Simulation summary

Formula; Symmetry; System; Theory; Remark; Result; measured
NaLi₅Mo₂Te₃Se₄; P312; -; r²SCAN+rVV10; -; ΔHf -0.93 eV atom⁻¹; -
Ge₃Te₂Se; P-3m1; -; the study of doping limits (r²SCAN+rVV10, against HSE06's band edges); -; "E_CBM − E_pin for n-type doping 0.51 eV; p-type pinning energy relative to the VBM -0.78 eV; min(n-type doping limit below CBM, p-type doping limit above VBM) -0.78 eV"; -
CaCu₂O₄; Fmmm; -; r²SCAN; -; ΔHf -1.42 eV atom⁻¹; -
Tb2Ir3Si; P63/mmc; -; r²SCAN; -; bulk elastic modulus 188 GPa; -
LaY5W4Sb2O24; P2; (001) surface; r²SCAN; perhaps lowered by a distortion; surface energy γ 0.88 J m⁻²; -
CsDySeS; P6₃mc; -; G₀W₀@r²SCAN, before the exciton; 4f levels left out; calculated G₀W₀ quasiparticle gap (excitonic effects neglected) 3.52 eV; -
MnGe; P6₃/mmc; -; r²SCAN; -; volume 16.3 Å3/atom; -
WTe(10-10) slab; P6₃/m; slab: large; learned potential, on a structure that it relaxed and DFT didn't; -; E_ads(H) from an ML potential on its own relaxed geometry without DFT relaxation 0.60 eV; -
RbNa₂Th₆Mg₈P₈N₆H; I4/mmm; -; r²SCAN; -; ΔHf -1.27 eV atom⁻¹; -
CsGdIr₄Si₄; P4/mmm; -; r²SCAN; -; calculated energy band gap 0.00 eV; -
AgCd₃O₄(1 0 0) slab; Pm-3m; -; r²SCAN; -; surface energy γ 0.71 J m⁻²; -
CsBa₂AgHg₂Te₂Se₂F₂(0 1 0) slab; Cm; -; r²SCAN; may be polar; surface energy γ 0.66 J m⁻²; -
Cs₈(NO₂)(N₃)₇(1 0 1) slab; Pc; -; r²SCAN; -; surface energy γ 0.16 J m⁻²; -
Ta₄B₄Sb(0 0 1) slab; Immm; -; r²SCAN; -; vacuum work function 4.35 eV; -
Al3RuO6; R3; -; HSE06; -; "calculated min. direct gap 2.31 eV; calculated band gap including spin-orbit coupling 2.23 eV"; -
marcasite-type NiAs₂; -; -; r²SCAN; -; magnetic moment per atom 0.00 μ_B/atom; -
Zn₄P₂BrCl; I-42m; -; r²SCAN; -; calculated energy band gap 2.04 eV; -
Li₁₂Ag₃₆Po₅Te₂; P-3; neutral lithium vacancy (VLi), Li-rich growth conditions; r²SCAN; -; ΔEf 1.43 eV; -
Hf₄ReMnIr₂; R-3m; -; r²SCAN; -; ΔHf -0.71 eV atom⁻¹; -
Ta2SbO6F3; P-3c1; -; r²SCAN; -; calculated energy band gap 4.49 eV; -
Ta37Se30; Pm; -; r²SCAN+rVV10; -; "exfoliation energy (E_exf) 31.4 meV/Å²; exfoliation energy without dispersion correction 10.8 meV/Å²"; -
Ti₉Ta₃Sn₆C₈; Pm; -; r²SCAN; -; magnetic moment per atom 0.00 μ_B/atom; -
Ba₃Si₆O₁₂N₂(0 1 0) slab; Cm; -; r²SCAN; perhaps lowered by a distortion; surface energy γ 1.48 J m⁻²; -
CeBiHf₆Si₈O₃₂(1 1 0) slab; I-42m; on: anion; r²SCAN; -; adsorption energy of atomic hydrogen on a surface anion -2.53 eV; -
TaMnAl(1 3 1) slab; Cmcm; -; r²SCAN; -; surface energy γ 2.41 J m⁻²; -
Ni₂Al₅Ge; P2₁/m; -; r²SCAN; -; magnetic moment per atom 0.00 μ_B/atom; -
BeCN₂; I-4m2; lithium at the beryllium position (LiBe); r²SCAN, against HSE06's band edges; -; "depth of the defect's deepest level from the nearer band edge 1.01 eV; acceptor CTL w.r.t. VBM 1.01 eV; classical carrier capture barrier ΔEb 6.11 eV; acceptor-related emission peak energy 3.49 eV"; -
Mg3V2O8; P4332; -; HSE06; -; calculated energy band gap 5.17 eV; Mg3V2O8 (Cmce): optical gap = 3.85 eV (fundamental absorption boundary, optical absorption)
zinc-blende CdTe; F-43m; -; r²SCAN; -; ΔHf -0.57 eV atom⁻¹; formation enthalpy = -102.6 kJ/mol, or -0.5317 eV/atom (298 K)
Ti₂RuIr₂Ge₂(1 0 1) slab; I-42d; -; r²SCAN; -; surface energy γ 2.24 J m⁻²; -
LuMgAlSe4; Imma; -; r²SCANh; -; magnetic moment per atom 0.00 μ_B/atom; -
La₅Au₂Bi; I4/mcm; neutral bismuth vacancy (VBi); r²SCAN+rVV10; -; net moment change per monovacancy (ΔM_vac) -1.15 Bohr magnetons; -